DFT results

γ-Nb4N3, cerium substituting for niobium (4-fold site), 5% Ce doping | r2SCAN | lattice constant a: 4.415 Å | unit cell dimension c: 8.746 Å | doped-site bond distance d_avg, averaged over the 4 nearest neighbours: 2.321 Å | relative variation of the volume per atom: 2.390 %
hexagonal FrScSe2 [P6_3/mmc], (11-20) facet, 4.0 Å thick | vdW-DF2 | electron affinity: 2.7 eV
tetragonal Ga3AlP2As2 [P-4m2], zinc substituting for aluminum, 1 in every 4 substituted | optB86b-vdW | calculated largest energy gap near the Fermi level: 1.122 eV | calculated gap between the highest occupied and lowest unoccupied levels: 0.000 eV
monoclinic NaInSi2O6 [C2/c] | HSE06 | calculated largest energy gap near the Fermi level: 5.584 eV | calculated gap between the highest occupied and lowest unoccupied levels: 5.584 eV
Sr3VN3 [Cmcm], neutral N interstitial, 28-atom cell | HSE06 (remark: doubtful: differences from other cells or methods may come from unequal k-meshes, smearings or other settings) | maximum site-projected spin moment: 0.592 Bohr magnetons
orthorhombic barium disilicide [Pnma], chlorine substituting for silicon (site 1 of 3), 6.25% Cl doping | HSE06 | lattice constant a: 8.837 Å | length of lattice vector b: 6.734 Å | unit cell dimension c: 11.85 Å | doped-site bond distance d_avg, averaged over the 3 nearest neighbours: 3.146 Å | relative variation of the volume per atom: 0.742 %
tetragonal Pt2Ni3Al5 [P4/mmm], (101) facet, 5.8 Å thick | BEEF-vdW (remark: doubtful: it includes the strain energy of another functional's geometry) | surface energy per unit area: 2.0 J m⁻²
Mg3NbFe8 [Cm] | r2SCAN | mean density of states in a window of roughly ±0.4 eV centred on EF: 0.704 states/eV per atom | spin polarization near the Fermi level: -37.20 % | maximum site-projected spin moment: 2.634 Bohr magnetons
orthorhombic Sc4As3Se [Cmmm], neutral arsenic-site vacancy (site 1 of 2), supercell size: 32 atoms | HSE12 | mean density of states in a window of roughly ±0.4 eV centred on EF: 0.245 states/eV per atom
β-technetium trichloride, isolated sheet, 3-layer | TASK | vacuum work function: 5.5 eV
trigonal CrCdO6I [P312] | PET-OMat-S (machine-learned potential) (remark: not the ground state; without LO-TO splitting) | top zone-centre optical mode: 644 1/cm
monoclinic Ca2LaSbO6 [P2_1/c], (001) facet, 16.5 Å thick | r2SCAN (remark: doubtful: the cells may differ in a second way, such as a distortion that only some of them made, so their differences needn't come from the stated change) | electron affinity: 1.0 eV
monoclinic BaPtAs2O8 [C2/m], neutral oxygen-site vacancy (site 3 of 3), 36 atoms per supercell, pure elements as reference | HSE06 | formation energy: 2.3 eV
tetragonal Mo8Ru [I4/mmm], (110) facet, 19.8 Å thick | r2SCAN | vacuum work function: 4.8 eV
Co5NiCu4 [P3m1], Ir substituting for Co (site 1 of 5), 20% Ir | r2SCAN | mean density of states in a window of roughly ±0.4 eV centred on EF: 0.728 states/eV per atom | spin polarization near the Fermi level: -46.38 % | total magnetization of the cell: 8.102 Bohr magnetons | maximum site-projected spin moment: 1.961 Bohr magnetons
orthorhombic TaNb2Ge6 [C222], bismuth substituting for germanium (next to 5 Ge, 2 Nb and 3 Ta), 4.17% Bi doping | LDA | mean density of states in a window of roughly ±0.4 eV centred on EF: 0.357 states/eV per atom
Y5Pd4In [P4/mmm] | PET-OMAD-S (machine-learned potential) | formation enthalpy: -0.8 eV/atom
rhombohedral In6AlP5Sb2 [R3m], sulfur substituting for phosphorus (site 2 of 5), 20% S doping | PBE0-1/3 (remark: doubtful: the moment doesn't fit the electron count, so bands are partly filled on this k-mesh) | calculated gap between the highest occupied and lowest unoccupied levels: 0.000 eV | total magnetization of the cell: 0.778 Bohr magnetons | maximum site-projected spin moment: 0.160 Bohr magnetons
orthorhombic Ga3PSb2 [Pmm2], tellurium substituting for antimony (site 3 of 3), 1 in every 8 substituted | HSE06 | calculated largest energy gap near the Fermi level: 0.477 eV | calculated gap between the highest occupied and lowest unoccupied levels: 0.000 eV
orthorhombic Rb2AuBi [Cmcm] | PET-OMat-S (machine-learned potential) | modulus of rigidity (Hill average): 6.29 GPa | Young's modulus (Voigt–Reuss–Hill average): 16.47 GPa | ν_VRH: 0.310
rutile iridium oxide, manganese substituting for iridium, 1 in every 8 substituted | HSE06 (remark: doubtful: the run may have ended in a false, metastable or unconverged electronic or spin state) | spin polarization near the Fermi level: -23.84 % | total magnetization of the cell: 1.932 Bohr magnetons
M-type lutetium tantalate [C2/c], iron substituting for tantalum, 1 in every 4 substituted | r2SCAN | total magnetization of the cell: 3 Bohr magnetons | maximum site-projected spin moment: 2.399 Bohr magnetons
rhombohedral Cs5CuSb2 [R-3m], neutral antimony-site vacancy, supercell size: 32 atoms | HSE06 (remark: doubtful) | calculated gap between the highest occupied and lowest unoccupied levels: 0.185 eV
monoclinic TiNi3Si4 [Pm] | r2SCAN | lattice constant a: 5.584 Å | length of lattice vector b: 2.938 Å | unit cell dimension c: 6.257 Å